When S 2p in CrW3S8 (P-6m2) (reference: 2H-TaS2, in space group 194) is calculated with DFT-r2SCAN, the binding energy below the Fermi energy is 161.74 eV, the core-level binding energy shift is 0.93 eV, the initial-state core-level shift is 0.71 eV and the core-level shift due to final-state effects is 0.22 eV.

We ran DFT-HSE06 on the W 4f7/2 core level of WAl4 (Cm) and found that its binding energy below the Fermi energy is 30.00 eV.

We ran DFT-r2SCAN on the B 1s core level of MAB phase Mn2AlB2 (Cmmm) (reference: ZrB2, in space group 191) and found that its binding energy below the Fermi energy is 187.68 eV, its core-level binding energy shift is -0.22 eV, its initial-state core-level shift is -0.05 eV and its core-level shift due to final-state effects is -0.17 eV.

We ran DFT-HSE06 on Sb 3d5/2 in rhombohedral Sb (R-3m) and found that its binding energy below the Fermi energy is 525.65 eV.